First-principles data

crystal  space group  case  theory  isotropic ¹³C hyperfine coupling constant [MHz]  dipolar ¹³C hyperfine coupling constant T (A∥ = a_iso + 2T) [MHz]  Voronoi spin population of the atom [electrons]  s-orbital spin population in the atom's PAW sphere [electrons]  l = 1 component of the spin population in the atom's PAW sphere [electrons]
4H-silicon carbide  No. 186  V_Si–C_Si, 4H polytype, charge -1, spin 3/2, on the hexagonal site of Si and the quasi-cubic site of Si, about Cs symmetry, nucleus: C with 4 C at 1.57 to 1.69 Å, part of the defect, 1.57 Å from the atom with the most spin  HSE06  -9.90  0.35  -0.012  -0.005  -0.020